We ran PW91 on intermetallic Ti₂GaAl (No. 47) and found that its density of states within about 0.2 eV of the Fermi energy is 0.827 states/eV per atom.
We ran LDA on a (100)-cut slab of intermetallic WIr (~11 Å thick, outermost Ir replaced by Ni) and found that its density of states within about 0.2 eV of the Fermi energy is 0.780 states/eV per atom.
When intermetallic Au₂InGa₂ (No. 194) is calculated with r2SCAN, the density of states within about 0.2 eV of the Fermi energy is 0.342 states/eV per atom.
We ran PBE+D3(BJ) on a sheet of 1T-TiSe2 (P-3m1) (1 layer) and found that its density of states within about 0.2 eV of the Fermi energy is 0.306 states/eV per atom.
When the (0001) intermetallic Ni₂In₃ surface (No. 164) (5.3 Å thin film) is calculated with LDA, the density of states within about 0.2 eV of the Fermi energy is 0.685 states/eV per atom.
When intermetallic CoAgAl₂ (No. 123) is calculated with PBEsol, the density of states within about 0.2 eV of the Fermi energy is 0.350 states/eV per atom, the spin polarisation in the vicinity of the Fermi level is 4.08 % and the largest on-site spin moment is 0.503 μB.
When the (11-20) facet of zirconium titanium nitride (ZrTiN₂) (No. 166) (6.2 Å thin film) is calculated with PBE (remark: doubtful), the density of states within about 0.2 eV of the Fermi energy is 0.511 states/eV per atom.
We ran r2SCAN on the (100) surface of Fe6AlAsN2 (I-42m) (10.4 Å film) and found that its density of states within about 0.2 eV of the Fermi energy is 0.744 states/eV per atom, its spin polarisation in the vicinity of the Fermi level is -41.42 % and its largest on-site spin moment is 2.368 μB.
We ran WC on the (010) facet of TiSi (titanium monosilicide) (No. 65) (4.1 Å thin film) and found that its density of states within about 0.2 eV of the Fermi energy is 0.547 states/eV per atom.
When Zr4C3N (R-3m) is calculated with LDA, the density of states within about 0.2 eV of the Fermi energy is 0.165 states/eV per atom.
We ran RPBE on the (100) surface of Au3Bi (Pmmn) (4.6 Å film) (remark: doubtful) and found that its density of states within about 0.2 eV of the Fermi energy is 0.320 states/eV per atom.
When intermetallic NiCu₅ (No. 123) is calculated with rSCAN, the density of states within about 0.2 eV of the Fermi energy is 0.421 states/eV per atom.
We ran PBE on the (101) facet of lanthanum manganese silicide (LaMn₂Si₂) (No. 139) (3.8 Å thin film) and found that its density of states within about 0.2 eV of the Fermi energy is 0.830 states/eV per atom, its spin polarisation in the vicinity of the Fermi level is -1.37 % and its largest on-site spin moment is 3.016 μB.
When the (11-20) facet of tantalum tungsten nitride (TaWN₂) (No. 156) (4.5 Å thin film) is calculated with PBEsol, the density of states within about 0.2 eV of the Fermi energy is 0.352 states/eV per atom.
We ran RPBE+D3 on indium gallium antimonide (In₂GaSb₃) (No. 156) (remark: doubtful) and found that its density of states within about 0.2 eV of the Fermi energy is 0.021 states/eV per atom.
We ran PBEsol on the (11-20) TaSi₃C₂Ge₂ surface (No. 156) (6.7 Å thin film) and found that its density of states within about 0.2 eV of the Fermi energy is 0.348 states/eV per atom.